DFT results

| crystal | symmetry | system | theory | remark | result |
|---|---|---|---|---|---|
| monoclinic Mn₃Rh₂Se₈ | No. 12 | - | r2SCAN | not the ground state | largest atomic spin magnetic moment 4.461 Bohr magnetons |
| CuNiO2 | C2/m | - | r2SCAN | doubtful | largest atomic spin magnetic moment 1.555 Bohr magnetons |
| monoclinic Ca₂MnBr₆ | No. 12 | two-dimensional structure, 2 layers | HSE06 | - | largest atomic spin magnetic moment 4.670 Bohr magnetons |
| trigonal RbLiRuF₆ (11-20) | No. 149 | 10.6 Å film | r2SCAN | - | largest atomic spin magnetic moment 2.415 Bohr magnetons |
| rhombohedral Sc₆IrO₁₂ | No. 148 | - | r2SCAN+D3(BJ) | - | largest atomic spin magnetic moment 1.366 Bohr magnetons |
| orthorhombic Ti₃Pt₂Zn | No. 51 | - | PBEsol | doubtful | largest atomic spin magnetic moment 0.000 Bohr magnetons; spin polarisation in the vicinity of the Fermi level -1.82 % |
| thortveitite (scandium disilicate) | No. 12 | Re-on-Sc substitution, 1 in 8 | HSE06 | doubtful: two programs disagree under PBEsol | largest atomic spin magnetic moment 1.271 Bohr magnetons |
| CrSeI | Pmmn | - | LDA | - | largest atomic spin magnetic moment 2.921 Bohr magnetons |
| monoclinic MnPdO₄ | No. 14 | - | LDA | - | largest atomic spin magnetic moment 2.244 Bohr magnetons |
| monoclinic Sc₂Br₂Cl | No. 12 | neutral Sc self-interstitial, 30-atom cell | r2SCAN+D3(BJ) | - | largest atomic spin magnetic moment 0.071 Bohr magnetons |
| triclinic CdHgC₄N₄Se₄ | No. 1 | Bi-on-Se substitution, 1 in 8 | r2SCAN | doubtful: two programs disagree under PBEsol | largest atomic spin magnetic moment 0.204 Bohr magnetons |
| monoclinic Na₂MnNiO₄ | No. 10 | - | TM | - | largest atomic spin magnetic moment 2.754 Bohr magnetons |
| monoclinic CaMnCl₄ | No. 10 | two-dimensional structure, 1 layer | LDA | - | largest atomic spin magnetic moment 4.792 Bohr magnetons |
| NdAsO4 | I41/a | (001) surface, 5.7 Å film | PBEsol | - | largest atomic spin magnetic moment 2.889 Bohr magnetons |
| orthorhombic SrPb₃TiVO₈ | No. 38 | - | r2SCAN-L | - | largest atomic spin magnetic moment 0.914 Bohr magnetons |
| cubic Mn₂FeGa (110) | No. 216 | 8.0 Å film | PBEsol | doubtful: the cells may be in different spin or electronic states, so their differences needn't come from the stated change | largest atomic spin magnetic moment 3.035 Bohr magnetons |
| trigonal TlMnAlF₆ | No. 149 | - | PBEsol+U | - | largest atomic spin magnetic moment 4.708 Bohr magnetons |
| MgRuO4 | - | (001) film, about 8 Å thick ({101} on the underlying tetragonal axes), with S for the outermost O | HSE03 | - | largest atomic spin magnetic moment 1.276 Bohr magnetons |
| monoclinic AgFeZr₂F₁₁ | No. 12 | - | mBEEF | - | largest atomic spin magnetic moment 3.745 Bohr magnetons |
| orthorhombic manganese tetraboride (010) | No. 58 | 10.7 Å film | mBEEF | - | largest atomic spin magnetic moment 1.793 Bohr magnetons |
| Ba5Cr5O14 | P-3m1 | Mo substituting for Cr (site 3 of 3), 1 in 5 | HSE06 | not the ground state; doubtful | largest atomic spin magnetic moment 2.856 Bohr magnetons |
| monoclinic MnPtSe₄ | No. 12 | - | TM | not the ground state | largest atomic spin magnetic moment 3.150 Bohr magnetons |
| hexagonal silicon dioxide | No. 182 | Re-on-Si substitution, 8.33% Re | PBEsol | doubtful: differences from other cells or methods may come from unequal k-meshes, smearings or other settings | largest atomic spin magnetic moment 0.474 Bohr magnetons |
| orthorhombic GdCuO₃ (100) | No. 62 | 12.5 Å film | HSE06 | - | largest atomic spin magnetic moment 6.942 Bohr magnetons |